Simulation summary

r²SCAN run on N_O in amorphous In-Ga-Zn-O (In:Ga:Zn = 2:1:3), charge -1, as a nitride ion, with N bonded to Zn at 1.89 Å, Zn at 1.91 Å, In at 2.05 Å, In at 2.20 Å (remark: a learned potential made the glass) finished: highest local vibrational mode frequency of the defect (harmonic, frozen host) = 713 cm⁻¹, Bader charge q_Bader of that N = -1.52 e
r²SCAN run on F on O's site in amorphous InGaZnO4 of low density (5.24 g/cm³), charge -1, as a fluoride ion, with two electrons trapped near it, with F bonded to Zn at 2.04 Å, In at 2.22 Å, In at 2.25 Å (remark: a learned potential made the glass; the ion has left its site, so it's more like an interstitial near a neutral vacancy) finished: highest local vibrational mode frequency of the defect (harmonic, frozen host) = 348 cm⁻¹, Bader charge q_Bader of that F = -0.79 e
r²SCAN run on interstitial Cl in amorphous In-Zn oxide (In:Zn = 1:5), charge -1, as a chloride ion, with Cl bonded to Zn at 2.45 Å, Zn at 2.46 Å, Zn at 2.51 Å, In at 2.73 Å (remark: a learned potential made the glass) finished: highest local vibrational mode frequency of the defect (harmonic, frozen host) = 277 cm⁻¹, Bader charge q_Bader of that Cl = -0.69 e
r²SCAN run on one added water molecule (whole or as two hydroxyls) in amorphous In-Zn oxide (In:Zn = 5:1), charge 0, as two hydroxyls, with O bonded to Zn at 2.00 Å, In at 2.27 Å, In at 2.28 Å, and O bonded to Zn at 2.10 Å, In at 2.20 Å, In at 2.22 Å (remark: a learned potential made the glass) finished: highest local vibrational mode frequency of the defect (harmonic, frozen host) = 3463 cm⁻¹, mean Bader atomic charge QB of the specified O atoms = -1.29 e